First-principles data

crystal; system; method; remark; result
bare α-quartz SiO2(0001), closed by siloxane bridges; "etch step (*O)2SiF2 + HF(g) + H2O(g) → (*O)SiF3 + *OH + H2O(g) (HF breaking the Si-O back bond, with H2O as the proton's relay; once the site has reacted with 2 HF), 1.44 nm² cell"; HSE06-D3(BJ)//r2SCAN+rVV10 with a ωB97M-V cluster correction; r2SCAN+rVV10 missed its lab check on barriers; "activation barrier (from the adsorbed state) 0.38 eV; transition-state energy (relative to the separated reactants) -0.41 eV; reverse barrier (from the adsorbed products) 0.43 eV"
non-crystalline Si3N4 with surface concentrations [NH2] = 4.3 nm⁻² and [NH] = 4.3 nm⁻²; "etch step (*N)SiF3 + HF(g) + NH3(g) → *NH + NH3(g) + SiF4(g) (HF breaking the last Si-N back bond, with NH3 as the proton's relay; once the site has reacted with 2 HF), at the Si atom initially coordinated to three F at 1.58, 1.58 and 1.58 Å and one N at 1.67 Å, breaking the 1.67 Å bond, 1.16 nm² supercell"; RPBE//r2SCAN+rVV10; "r2SCAN+rVV10 missed its lab check on barriers; its edge-sharing tetrahedra may be unusually reactive; one patch of a glass that a learned potential made; one site of one small amorphous model; the surface is metastable, as it has a lower form"; "activation barrier (from the adsorbed state) 0.82 eV; transition-state energy (relative to the separated reactants) 0.38 eV; reverse barrier (from the adsorbed products) 0.67 eV; overall barrier (largest rise from any state to a later one, desorption included) 0.82 eV"
H-covered Ge(001)-2×1; "reaction GeH3SiH3(g) + H* → SiH3* + GeH4(g) (exchange with a surface group; the molecule's Si atom gives one of its own H atoms to the leaving group, and takes the surface's) at a surface Ge atom, slab model with a 2.56 nm² lateral cell"; rev-vdW-DF2//r2SCAN+rVV10; "not checked against measurements; a higher saddle may lie on the way; a lower path may exist"; "activation barrier (from the adsorbed state) 2.26 eV; transition-state energy (relative to the separated reactants) 1.92 eV; reverse barrier (from the adsorbed products) 2.37 eV; overall barrier (largest rise from any state to a later one, desorption included) 2.26 eV"
hydrogen-terminated silicon (110) with one Si-H bond per top-layer atom; "etch step (*Si)(*SiH)SiI2 → the surface without it + SiI2(g) (SiI2 leaving; once the site has reacted with 1 HI), simulation box with 1.25 nm² in-plane area"; rev-vdW-DF2//r2SCAN+rVV10; "r2SCAN+rVV10 missed its lab check on barriers; its electronic state is in doubt"; "activation barrier 1.12 eV; reverse barrier (from the adsorbed products) 0.94 eV"